DFT results

We ran DFT-r2SCAN on monoclinic Ca2Ir2P (C2/c, monoclinic) and found that its dip position in the reflection spectrum is 520 nm and its reflectivity at the dip is 39 %.
When CaHf2N3 (Immm) is calculated with DFT-r2SCAN, the dip position in the reflection spectrum is 560 nm and the reflectivity at the dip is 19 %.
We ran DFT-r2SCAN on CaMg4Rh2 (P42/mnm) and found that its dip position in the reflection spectrum is 420 nm and its reflectivity at the dip is 56 %.
We ran DFT-r2SCAN on monoclinic Zn2Sb (C2/m, monoclinic) and found that its dip position in the reflection spectrum is 480 nm and its reflectivity at the dip is 66 %.
When tetragonal AuGeSb2 (I-42d, tetragonal) is calculated with r2SCAN+rVV10, the dip position in the reflection spectrum is 510 nm and the reflectivity at the dip is 37 %.
We ran DFT-r2SCAN on orthorhombic ordered Ag2Te0.5S0.5 (Imma, orthorhombic) and found that its dip position in the reflection spectrum is 510 nm and its reflectivity at the dip is 26 %.
When orthorhombic Ru3Ga2Ge (Cmmm, orthorhombic) is calculated with DFT-r2SCAN, the dip position in the reflection spectrum is 680 nm and the reflectivity at the dip is 25 %.
When Ba2PtAuAl4 (Amm2) is calculated with DFT-r2SCAN, the dip position in the reflection spectrum is 400 nm and the reflectivity at the dip is 36 %.
We ran DFT-r2SCAN on cubic TiPdCuAl (F-43m, cubic) and found that its dip position in the reflection spectrum is 420 nm and its reflectivity at the dip is 37 %.
When orthorhombic Y4InAlO (Cmcm, orthorhombic) is calculated with DFT-r2SCAN, the dip position in the reflection spectrum is 520 nm and the reflectivity at the dip is 42 %.
We ran DFT-r2SCAN on cubic Nd3Ni6Si2 (Im-3m, cubic) and found that its dip position in the reflection spectrum is 480 nm and its reflectivity at the dip is 45 %.
We ran DFT-r2SCAN on cubic TiCoNiSn (F-43m, cubic) and found that its dip position in the reflection spectrum is 640 nm and its reflectivity at the dip is 40 %.